DFT results

[DFT (r2SCAN)] CsRuIrAs2 [I-4m2]: mass density = 7.86 g/cm3, energy above the convex hull of competing phases = -56 meV per atom, E_coh per atom = 4.55 eV per atom, density of states at the Fermi level = 0.22 per eV per atom
[DFT (r2SCAN)] triclinic Sr5Ru8O24(O2)2 [#2]: mass density = 4.87 g/cm3, energy above the convex hull of competing phases = 34 meV per atom, E_coh per atom = 4.98 eV per atom
[DFT (r2SCAN)] cubic ordered MgSe0.75S0.25 [#221]: mass density = 3.86 g/cm3, energy above the convex hull of competing phases = 26 meV per atom, E_coh per atom = 3.67 eV per atom
[DFT (r2SCAN)] triclinic Bi3NbO8 [#2]: mass density = 8.12 g/cm3, energy above the convex hull of competing phases = 17 meV per atom, E_coh per atom = 4.69 eV per atom
[r2SCAN+rVV10] tetragonal Ra3Pb2O3 [#129]: mass density = 9.48 g/cm3, energy above the convex hull of competing phases = 22 meV per atom, E_coh per atom = 4.40 eV per atom, density of states at the Fermi level = 0.16 per eV per atom
[DFT (r2SCAN)] tetragonal Mn2RhAu [#129]: mass density = 11.23 g/cm3, energy above the convex hull of competing phases = 70 meV per atom, E_coh per atom = 4.20 eV per atom, density of states at the Fermi level = 0.30 per eV per atom
[DFT (r2SCAN)] monoclinic Pr2MgNiO6 [#14]: mass density = 6.80 g/cm3, energy above the convex hull of competing phases = -42 meV per atom
[DFT (r2SCAN)] wurtzstannite Cu2CdGeS4: mass density = 4.62 g/cm3, energy above the convex hull of competing phases = -4 meV per atom, E_coh per atom = 3.59 eV per atom [experiment: density 4.595 g/cm³ (wurtz-stannite, 300 K, X-ray)]